{"formula": "stannite SnHgCu2Se4", "case": "Ru(Sn), 1/5 substitution", "xc": "optB88-vdW", "remark": "doubtful: it includes the strain energy of another functional's geometry", "substitution energy [eV]": 1.9}
{"formula": "Cu5Pt2Ge", "sg": "#55", "case": "(100) facet, 10.5 Å thin film", "xc": "HSE", "calculated band gap [eV]": 0.0}
{"formula": "CsHF", "sg": "#12", "case": "neutral Vac(Cs), 24-atom supercell, elemental reference states", "xc": "DFT-LDA", "remark": "doubtful: it includes the strain energy of another functional's geometry", "formation energy [eV]": 4.7}
{"formula": "MgCuAgGeO4", "sg": "I-4", "xc": "vdW-DF-C09", "density of states within about 0.4 eV of the Fermi level [states/eV per atom]": 0.586}
{"formula": "YbCsI3", "sg": "#62", "case": "Br(I) (4-fold site), 1/24 substitution", "xc": "DD-r²SCANH", "remark": "4f levels left out", "calculated widest gap near the Fermi level [eV]": 6.083, "calculated gap between filled and empty levels [eV]": 6.083}
{"formula": "chalcopyrite SnCdAs2", "xc": "rev-vdW-DF2", "volume [Å³ per atom]": 30}
{"formula": "NiBa2O4", "sg": "#139", "case": "K(Ba), 10% K substitution", "xc": "DFT-LDA", "density of states within about 0.4 eV of the Fermi level [states/eV per atom]": 0.944, "spin polarisation near the Fermi level [%]": -33.15, "net spin moment of the cell [μB]": 4.803, "largest spin moment on one atom [μB]": 0.416}
{"formula": "Zn2AgMg5", "sg": "#140", "case": "Cd(Zn), 12.5% Cd substitution", "xc": "WC", "density of states within about 0.4 eV of the Fermi level [states/eV per atom]": 0.323}
{"formula": "Al6BP7", "sg": "#160", "case": "As(P) (site 4 of 7), 1/21 substitution", "xc": "BEEF-vdW", "remark": "doubtful: it includes the strain energy of another functional's geometry", "substitution energy [eV]": 0.5}
{"formula": "AlCo2Mo", "sg": "#123", "case": "(110) facet, 9.5 Å thin film", "xc": "HISS", "calculated band gap [eV]": 0.0}
{"formula": "Sc4SiSe3", "sg": "#139", "case": "neutral Vac(Se) (site 2 of 2), 32-atom supercell, elemental reference states", "xc": "r²SCAN", "formation energy [eV]": 4.4}
{"formula": "famatinite-type Cu3AsSe4", "case": "Cd(Cu) (site 1 of 2), 16.7% Cd substitution", "xc": "DFT-LDA", "remark": "doubtful: the average over energy may be far from the value at the Fermi level itself, and can even change the other way", "density of states within about 0.4 eV of the Fermi level [states/eV per atom]": 0.370}